Simulation summary

Compound  Symmetry  System  Method  Remark  Result
CaAu2F12  #115  electrons as charge carriers  r2SCAN + SOC  -  Seebeck coefficient at 900 K (doping 1e+18 per cm³) -768 μV/K; Seebeck coefficient at 900 K (doping 1e+19 per cm³) -569 μV/K; Seebeck coefficient at 900 K (doping 1e+20 per cm³) -372 μV/K; Seebeck coefficient at 900 K (doping 1e+21 per cm³) -183 μV/K
Ca4Bi6O13  Amm2  electrons  HSE06 + SOC  -  Seebeck coefficient at 900 K (doping 1e+18 per cm³) -633 μV/K; Seebeck coefficient at 900 K (doping 1e+19 per cm³) -435 μV/K; Seebeck coefficient at 900 K (doping 1e+20 per cm³) -237 μV/K; Seebeck coefficient at 900 K (doping 1e+21 per cm³) -53 μV/K
La2ScSbO7  #74  electrons as charge carriers  r2SCAN + SOC  -  Seebeck coefficient at 900 K (doping 1e+18 per cm³) -578 μV/K; Seebeck coefficient at 900 K (doping 1e+19 per cm³) -380 μV/K; Seebeck coefficient at 900 K (doping 1e+20 per cm³) -193 μV/K; Seebeck coefficient at 900 K (doping 1e+21 per cm³) -55 μV/K
Tb2O2S  #164  electrons as charge carriers  hybrid DFT (HSE06)  -  Seebeck coefficient at 900 K (doping 1e+18 per cm³) -648 μV/K; Seebeck coefficient at 900 K (doping 1e+19 per cm³) -450 μV/K; Seebeck coefficient at 900 K (doping 1e+20 per cm³) -259 μV/K; Seebeck coefficient at 900 K (doping 1e+21 per cm³) -110 μV/K
AgIn5Se8  #111  electrons as charge carriers  HSE06 + SOC  -  Seebeck coefficient at 900 K (doping 1e+18 per cm³) -397 μV/K; Seebeck coefficient at 900 K (doping 1e+19 per cm³) -210 μV/K; Seebeck coefficient at 900 K (doping 1e+20 per cm³) -76 μV/K
CuTaO3  R-3  electrons  r2SCAN + SOC  The undoped crystal's own electrons and holes change the coefficient by 10 μV/K or more up to 10¹⁸ per cm³ at 900 K, and the second set's often at heavier doping and lower temperature too. Those values hang on the gap, and on giving electrons and holes the same relaxation time. r2SCAN usually makes a gap too narrow. HSE06 gives these bands a gap of 2.93 eV  Seebeck coefficient at 900 K (doping 1e+18 per cm³) -831 μV/K; Seebeck coefficient at 900 K (doping 1e+19 per cm³) -645 μV/K; Seebeck coefficient at 900 K (doping 1e+20 per cm³) -446 μV/K; Seebeck coefficient at 900 K (doping 1e+21 per cm³) -247 μV/K
Cu2HgSnSe4  #31  electrons as charge carriers  r2SCAN + SOC  The undoped crystal's own electrons and holes change the coefficient by 10 μV/K or more up to 10¹⁸ per cm³ at 300 K, up to 10¹⁹ at 600 K and up to 10¹⁹ at 900 K, and the second set's often at heavier doping and lower temperature too. Those values hang on the gap, and on giving electrons and holes the same relaxation time. r2SCAN can close a real gap  Seebeck coefficient at 900 K (doping 1e+18 per cm³) -67 μV/K; Seebeck coefficient at 900 K (doping 1e+19 per cm³) -79 μV/K; Seebeck coefficient at 900 K (doping 1e+20 per cm³) -101 μV/K
InGa5As4  R3m  electrons  r2SCAN + SOC  The undoped crystal's own electrons and holes change the coefficient by 10 μV/K or more up to 10²¹ per cm³ at 300 K, up to 10²¹ at 600 K and up to 10²¹ at 900 K, and the second set's often at heavier doping and lower temperature too. Those values hang on the overlap, and on giving electrons and holes the same relaxation time. r2SCAN can close a real gap. HSE06 gives these bands no gap  Seebeck coefficient at 900 K (doping 1e+18 per cm³) -9 μV/K; Seebeck coefficient at 900 K (doping 1e+19 per cm³) -9 μV/K; Seebeck coefficient at 900 K (doping 1e+20 per cm³) -9 μV/K; Seebeck coefficient at 900 K (doping 1e+21 per cm³) -7 μV/K